First-principles data

Task: estimate the r2SCAN+rVV10 result for PbBeF<sub>4</sub> [P4/n, #85].
Answer: formation energy -3.07 eV/atom

Q: What does DFT-r2SCAN give for antiperovskite Ni<sub>3</sub>GaC?
A: The formation energy is -0.07 eV/atom.

Q: What does DFT-r2SCAN give for K<sub>2</sub>MnCl<sub>2</sub>F<sub>4</sub> [I4/mmm, #139]?
A: The formation energy is -2.57 eV/atom.

Task: estimate the r2SCAN+D4 result for YI<sub>3</sub> [R-3, #148].
Answer: formation energy -1.64 eV/atom
As measured, it has a formation enthalpy of -147.4 kcal/mol (298 K).

Q: What does r2SCAN+rVV10 give for AgTi<sub>2</sub>VSe<sub>6</sub> [P-31m, #162]?
A: The formation energy is -1.03 eV/atom.

Task: estimate the DFT-r2SCAN result for NiAl<sub>2</sub>GeO<sub>6</sub> [R3, #146].
Answer: formation energy -2.42 eV/atom

Q: What does r2SCAN+rVV10 give for KCr<sub>4</sub>O<sub>8</sub> [I4/m, #87]?
A: The formation energy is -2.33 eV/atom.

Q: What does r2SCAN+rVV10 give for Th<sub>2</sub>P<sub>2</sub>Te [P-3m1, #164]?
A: The formation energy is -1.44 eV/atom.